crystal, case, functional, remark, result
"amorphous WO3 slab with a surface OH density of 4.1 per nm², modeling the native oxide on tungsten", "tetrakis(tert-butoxo)hafnium adsorbed, in-plane cell area 1.46 nm²", transition-state theory on ωB97M-V//r2SCAN+rVV10, not checked against measurements; one patch of a glass that a learned potential made, "Arrhenius activation energy for molecular desorption (250 °C) 1.45 eV; lg(k_des/s⁻¹), molecular desorption, T = 150 °C 3.6; lg(k_des/s⁻¹), molecular desorption, T = 250 °C 6.9; lg(k_des/s⁻¹), molecular desorption, T = 350 °C 9.2; lg(k_des/s⁻¹), molecular desorption, T = 450 °C 10.8"
amorphous TiO2 with 4.1 OH per nm², "HfCl4 adsorbed on a full inhibitor layer of pyridine (bound by pyridine + H* → C5H6N*; 1.4 per nm²), less one molecule per cell,, 1.46 nm² cell", transition-state theory on HSE06-D3(BJ)//r2SCAN+rVV10, not checked against measurements; one patch of a glass that a learned potential made; with estimated vibrations, "Arrhenius activation energy for molecular desorption (250 °C) 2.66 eV; lg(k_des/s⁻¹), molecular desorption, T = 150 °C -13.6; lg(k_des/s⁻¹), molecular desorption, T = 250 °C -7.5; lg(k_des/s⁻¹), molecular desorption, T = 350 °C -3.4"
methylated amorphous SiO2 with 2.8 Si-CH3/nm² and 1.4 OH/nm² (model of SiOCH), "bis(ethylcyclopentadienyl)ruthenium adsorbed on a full inhibitor layer of butylphosphonic acid (bound by BuPO3H2 + OH* → PC4H10O3* + H2O; 0.7 per nm²), in-plane cell area 1.45 nm²", transition-state theory on rev-vdW-DF2//r2SCAN+rVV10, not checked against measurements; one patch of a glass that a learned potential made; the slab may have a lower form; with estimated vibrations, "Arrhenius activation energy for molecular desorption (250 °C) 0.72 eV; lg(k_des/s⁻¹), molecular desorption, T = 150 °C 9.7; lg(k_des/s⁻¹), molecular desorption, T = 250 °C 11.3; lg(k_des/s⁻¹), molecular desorption, T = 350 °C 12.4"
a-Ta2O5 with a surface OH coverage of 4.7 per nm², "bis(2,4-dimethylpentadienyl)ruthenium adsorbed, in-plane cell area 1.27 nm²", transition-state theory on HSE06-D3(BJ)//r2SCAN+rVV10, not checked against measurements; one patch of a glass that a learned potential made; the slab has a lower form, "Arrhenius activation energy for molecular desorption (250 °C) 1.45 eV; lg(k_des/s⁻¹), molecular desorption, T = 150 °C 1.1; lg(k_des/s⁻¹), molecular desorption, T = 250 °C 4.4; lg(k_des/s⁻¹), molecular desorption, T = 350 °C 6.6; lg(k_des/s⁻¹), molecular desorption, T = 450 °C 8.2"
amorphous MoO3 with 4.1 OH per nm² (a model of molybdenum's native oxide), "HfCl4 adsorbed on a full inhibitor layer of aniline (bound by aniline + OH* → C6H6N* + H2O; 2.7 per nm²), less one molecule per cell,, 1.46 nm² cell", transition-state theory on r2SCAN+rVV10, not checked against measurements; one patch of a glass that a learned potential made; with estimated vibrations, "Arrhenius activation energy for molecular desorption (250 °C) 1.37 eV; log₁₀ of the Arrhenius prefactor for desorption of the intact molecule, in s⁻¹, at 250 °C 17.8; lg(k_des/s⁻¹), molecular desorption, T = 150 °C 1.5; lg(k_des/s⁻¹), molecular desorption, T = 250 °C 4.6; lg(k_des/s⁻¹), molecular desorption, T = 350 °C 6.7"
"bare tetragonal W2N(001), of the β-Mo2N type", "(dimethylamino)trimethylsilane adsorbed, in-plane cell area 1.46 nm²", transition-state theory on r2SCAN+rVV10, not checked against measurements; the slab has a lower form, "Arrhenius activation energy for molecular desorption (250 °C) 1.69 eV; log₁₀ of the Arrhenius prefactor for desorption of the intact molecule, in s⁻¹, at 250 °C 19.9; lg(k_des/s⁻¹), molecular desorption, T = 150 °C -0.3; lg(k_des/s⁻¹), molecular desorption, T = 250 °C 3.6; lg(k_des/s⁻¹), molecular desorption, T = 350 °C 6.2; lg(k_des/s⁻¹), molecular desorption, T = 450 °C 8.1"
amorphous HfO2 with 6.7 OH per nm², "methoxo(methyl)bis(methylcyclopentadienyl)hafnium adsorbed on a full inhibitor layer of (dimethylamino)trimethylsilane (bound by SiMe3(NMe2) + H* → SiC3H9* + C2H7N; 2.5 per nm²), less one molecule per cell,, 1.19 nm² cell", transition-state theory on ωB97M-V//r2SCAN+rVV10, not checked against measurements; one patch of a glass that a learned potential made; with estimated vibrations, "Arrhenius activation energy for molecular desorption (250 °C) 1.24 eV; lg(k_des/s⁻¹), molecular desorption, T = 150 °C 4.0; lg(k_des/s⁻¹), molecular desorption, T = 250 °C 6.8; lg(k_des/s⁻¹), molecular desorption, T = 350 °C 8.7"
"bare WC(0001), ending in W", "bis(ethylcyclopentadienyl)ruthenium adsorbed, 0.88 nm² cell", transition-state theory on optB88-vdW//r2SCAN+rVV10, not checked against measurements; crowded by its periodic images; the adsorbed molecule has a nearly broken bond, "Arrhenius activation energy for molecular desorption (250 °C) 3.07 eV; lg(k_des/s⁻¹), molecular desorption, T = 150 °C -17.7; lg(k_des/s⁻¹), molecular desorption, T = 250 °C -10.7; lg(k_des/s⁻¹), molecular desorption, T = 350 °C -6.0; lg(k_des/s⁻¹), molecular desorption, T = 450 °C -2.6"
a-Al2O3 with a surface OH coverage of 7.2 per nm², "Mo(CO)6 adsorbed on a full inhibitor layer of (dimethylamino)trimethylsilane (bound by SiMe3(NMe2) + H* → SiC3H9* + C2H7N; 2.7 per nm²), less one molecule per cell,, in-plane cell area 1.11 nm²", transition-state theory on HSE06-D3(BJ)//r2SCAN+rVV10, not checked against measurements; one patch of a glass that a learned potential made; the slab has a lower form; with estimated vibrations, "Arrhenius activation energy for molecular desorption (250 °C) 0.63 eV; lg(k_des/s⁻¹), molecular desorption, T = 150 °C 8.9; lg(k_des/s⁻¹), molecular desorption, T = 250 °C 10.3; lg(k_des/s⁻¹), molecular desorption, T = 350 °C 11.3"
Pt(111) (clean surface), "MoO2Cl2 adsorbed on a full inhibitor layer of 3-hexyne (bound by hexyne → C6H9* + ½ H2; 3.0 per nm²), less one molecule per cell,, in-plane cell area 1.67 nm²", transition-state theory on rev-vdW-DF2//r2SCAN+rVV10, not checked against measurements; with estimated vibrations, "Arrhenius activation energy for molecular desorption (400 °C) 1.04 eV; lg(k_des/s⁻¹), molecular desorption, T = 250 °C 7.3; lg(k_des/s⁻¹), molecular desorption, T = 400 °C 9.6; lg(k_des/s⁻¹), molecular desorption, T = 550 °C 11.0"
Ru(0001) (clean surface), "trichloro(cyclopentadienyl)hafnium adsorbed on a full inhibitor layer of (dimethylamino)trimethylsilane (bound by SiMe3(NMe2) → SiC5H14N* + ½ H2; 1.9 per nm²), less one molecule per cell,, in-plane cell area 1.57 nm²", transition-state theory on optB88-vdW//r2SCAN+rVV10, not checked against measurements; with estimated vibrations, "Arrhenius activation energy for molecular desorption (250 °C) 2.41 eV; lg(k_des/s⁻¹), molecular desorption, T = 150 °C -9.7; lg(k_des/s⁻¹), molecular desorption, T = 250 °C -4.1; lg(k_des/s⁻¹), molecular desorption, T = 350 °C -0.4"
Mo(110) (clean surface), "HfCl4 adsorbed, in-plane cell area 1.12 nm²", transition-state theory on optB88-vdW//r2SCAN+rVV10, not checked against measurements, "Arrhenius activation energy for molecular desorption (250 °C) 2.71 eV; lg(k_des/s⁻¹), molecular desorption, T = 150 °C -15.2; lg(k_des/s⁻¹), molecular desorption, T = 250 °C -9.0; lg(k_des/s⁻¹), molecular desorption, T = 350 °C -4.9; lg(k_des/s⁻¹), molecular desorption, T = 450 °C -1.9"